First-principles data

| compound | symmetry | system | theory | remark | result |
|---|---|---|---|---|---|
| Sr3Mg2Cu2As4 | P-3m1 | - | vdW-DF3-opt1 | - | effective mass of electrons 0.64 m₀ |
| In4NPSb2 | I-4 | - | DFT-PBEsol | - | elastic constant C44 35.68 GPa; maximum zone-centre vibrational frequency of the computational cell 468.5 1/cm; polycrystalline Poisson's ratio ν (Hill average) 0.317; Vickers hardness (empirical model) 3.943 GPa; aggregate compressional wave velocity VP 4.056 km s⁻¹; transverse elastic wave velocity in the polycrystal 2.099 km s⁻¹ |
| Ti2NiPd5 | I4/mmm | - | r2SCAN+rVV10 | - | volume per atom 14.1 Å^3/atom |
| CaY2Cu2Au | I4mm | - | DFT-PBEsol | - | calculated band gap 0.00 eV |
| AgGeSeS2 | C2/m | - | r2SCAN+D3(BJ) | - | lowest zone-centre optic mode frequency (negative when imaginary) 30.73 1/cm |
| Ba2NiAgN | P4/mmm | - | SevenNet-0 (machine-learned potential) | - | K0 44 GPa |
| LaNaS2 | R3m | - | vdW-DF2 | - | enthalpy of formation -2.07 eV atom⁻¹ |
| Mg2AsH | R-3m | - | DFT-PBEsol | - | Voigt–Reuss–Hill shear modulus 20.28 GPa; E_VRH 52.49 GPa; elastic constant C11 84.57 GPa; elastic constant C12 19.45 GPa; elastic constant C13 21.72 GPa |
| LaCu2Ge2 | I4/mmm | - | LDA+U | - | N(E) within ~0.2 eV of EF 0.281 states/eV per atom |
| Ti2V3Fe | R-3m | - | PET-OMat-S (machine-learned potential) | - | volume per atom 14.3 Å^3/atom |
| Al3GaO4 | P1 | +1.2% uniaxial deformation along [001] | DFT-PBEsol | - | elastic strain energy 0.841 meV/atom; axial stress under uniaxial loading (tensile positive) 1.505 GPa |
| NiSiO3 | R3c | - | PET-OMat-S (machine-learned potential) | - | elastic constant C44 113.3 GPa; polycrystalline Poisson's ratio ν (Hill average) 0.259; aggregate compressional wave velocity VP 8.727 km s⁻¹; transverse elastic wave velocity in the polycrystal 4.979 km s⁻¹; Debye characteristic temperature from elastic data 801.8 K |
| Mg3ZnSe4 | R-3m | P = 7.5 GPa | DFT-r2SCAN | - | volume per atom 18.3 Å^3/atom |
| Cr3N2 | R-3m | - | DFT-r2SCAN | - | volume per atom 8.7 Å^3/atom |
| LiAgZnBr4 | I-4 | - | DFT (LDA) | - | effective mass of electrons 0.28 m₀ |
| WMo3S8 | P-6m2 | [1-100]–[0001] shear strain: +3.38% | PET-OMAD-S+D3(BJ) (machine-learned potential) | without LO-TO splitting | maximum zone-center phonon frequency (no LO-TO splitting) 470 1/cm |